{"formula": "MgZnO2 in space group Pmc2₁ doped to 2.6×10²¹ cm⁻³ with Al on the Zn sublattice (12.5% of sites)", "case": "atomically ordered alloy, neutral dopants on a regular lattice, r2SCAN cell of the dopant-free crystal, SOC off", "xc": "TASK on r2SCAN geometries", "remark": "not checked against measurements", "Fermi level relative to the conduction band minimum in the rigid-band model of the undoped host with the same number of electrons [eV]": 1.484, "N(E_F) of the undoped host with rigid bands filled to the same electron concentration [per eV per cm³]": 3.4e+21}
{"formula": "Zn2SnO4 (P4122) with 6.25% of the O sites occupied by F (3.1×10²¹ cm⁻³)", "case": "neutral dopants in a periodic supercell, site with 3 Zn and 1 Sn neighbours, lattice fixed at the undoped host's r2SCAN values, site symmetry 1, without spin-orbit coupling", "xc": "TASK on r2SCAN geometries", "remark": "not checked against measurements; another form is close in energy, and other methods may prefer it", "penetration of the Fermi level into the conduction band of the impurity-free host with as many electrons in a uniform positive background [eV]": 1.843}
{"formula": "sulfur-doped cubic BN (space group F-43m), 6.25% N-site substitution, 5.3×10²¹ cm⁻³", "case": "neutral dopants in a periodic supercell, undoped r2SCAN lattice parameters, without SOC", "xc": "LAK on r2SCAN geometries", "remark": "not checked against measurements", "penetration of the Fermi level into the conduction band of the impurity-free host with as many electrons in a uniform positive background [eV]": 1.112}
{"formula": "lanthanum-doped cubic SrTiO3 (space group Pm-3m), 6.25% Sr-site substitution, 1.0×10²¹ cm⁻³", "case": "neutral dopants in a periodic supercell, undoped r2SCAN lattice parameters, without SOC", "xc": "LAK on r2SCAN geometries", "remark": "not checked against measurements; forms that distort the whole host were lower", "Fermi level relative to the conduction band minimum in the rigid-band model of the undoped host with the same number of electrons [eV]": 0.147, "N(E_F) of the undoped host with rigid bands filled to the same electron concentration [per eV per cm³]": 1.3e+22}
{"formula": "chlorine-doped rutile GeO2 (P42/mnm), 1.04% O-site substitution, 7.5×10²⁰ cm⁻³", "case": "neutral dopants in a periodic supercell, undoped r2SCAN lattice parameters, without SOC", "xc": "LAK on r2SCAN geometries", "remark": "not checked against measurements", "Fermi energy E_F above the conduction-band minimum (CBM) [eV]": 0.853}
{"formula": "iodine-doped cubic ZnS (space group F-43m), 6.25% S-site substitution, 1.6×10²¹ cm⁻³", "case": "neutral dopants in a periodic supercell, undoped r2SCAN lattice parameters, without SOC", "xc": "DFT (r2SCAN)", "remark": "not checked against measurements; the sampled k-points may miss some valleys", "penetration of the Fermi level into the conduction band of the impurity-free host with as many electrons in a uniform positive background [eV]": 1.183}
{"formula": "germanium-doped cubic BN (space group F-43m), 6.25% B-site substitution, 5.3×10²¹ cm⁻³", "case": "neutral dopants in a periodic supercell, undoped r2SCAN lattice parameters, without SOC", "xc": "LAK on r2SCAN geometries", "remark": "not checked against measurements", "Fermi level relative to the conduction band minimum in the rigid-band model of the undoped host with the same number of electrons [eV]": 1.097, "N(E_F) of the undoped host with rigid bands filled to the same electron concentration [per eV per cm³]": 8.2e+21}
{"formula": "α-Ga2O3 (R-3c) with Cl on 1.04% of the O sites (6.5×10²⁰ cm⁻³)", "case": "periodic array of neutral dopants, at the undoped r2SCAN lattice, no spin-orbit coupling", "xc": "LAK on r2SCAN geometries", "remark": "not checked against measurements", "Fermi energy E_F above the conduction-band minimum (CBM) [eV]": 0.860}